{"formula": "a free-standing (110) film of 8 cation layers cut from tetragonal (P42/nmc) Hf0.5Zr0.5O2", "case": "indexed on a 3.6 × 3.6 × 5.2 Å cell, Hf and Zr in alternate planes, bare", "xc": "PBEsol on r²SCAN+rVV10 geometries", "remark": "not checked against measurements; it may have no barrier to the lower form; only metastable", "surface energy (mean of both faces) [J/m²]": 1.7, "energy relative to the bulk monoclinic (P21/c) phase [meV per cation]": 460.0, "magnitude of the difference between its faces' vacuum levels [eV]": 0.01}
{"formula": "T-phase (P42/nmc) HfO2 (100) film with 10 layers of metal ions and vacuum on both sides", "case": "bare slab, Miller indices for a 3.6 × 3.6 × 5.2 Å cell", "xc": "r²SCAN on r²SCAN+rVV10 geometries", "remark": "not checked against measurements; it may have no barrier to the lower form; only metastable", "surface energy (mean of both faces) [J/m²]": 1.7, "energy relative to the bulk monoclinic (P21/c) phase [meV per cation]": 540.1, "magnitude of the difference between its faces' vacuum levels [eV]": 0.00}
{"formula": "T-phase (P42/nmc) ZrO2 (101) film with 5 layers of metal ions and vacuum on both sides", "case": "clean (2×1) slab, indexed to a 3.6 Å × 3.6 Å × 5.2 Å cell", "xc": "r²SCAN+rVV10", "remark": "not checked against measurements", "surface energy (mean of both faces) [J/m²]": 1.5, "energy relative to the bulk monoclinic (P21/c) phase [meV per cation]": 475.4, "energy of the crystal that it was cut from relative to the bulk monoclinic (P21/c) phase [meV per cation]": 60.9, "magnitude of the difference between its faces' vacuum levels [eV]": 0.00}
{"formula": "Ir", "sg": "Fm-3m", "case": "(5 -1 1) surface, unreconstructed, vicinal to (100)", "xc": "LDA on rescaled PBEsol geometries", "remark": "not checked against measurements", "surface energy [J/m²]": 3.5}
{"formula": "a free-standing (001) film of 10 cation layers cut from rutile (P42/mnm) TiO2", "case": "2×2 cell, with 2 H2O taken up on each face per 84 Å² cell", "xc": "r²SCAN on r²SCAN+rVV10 geometries", "remark": "the same calculation in r2SCAN+rVV10 missed its lab check", "surface energy (mean of both faces, relative to the crystal and free H2O at 0 K) [J/m²]": 0.9, "energy change from the bare film (per H2O taken up, negative if favorable) [eV]": -1.331}
{"formula": "Al3Ti", "sg": "I4/mmm, No. 139", "case": "(112) face, axes: 3.8 × 3.8 × 8.6 Å", "xc": "RPBE//rev-vdW-DF2", "remark": "not checked against measurements", "surface energy [J/m²]": 1.4}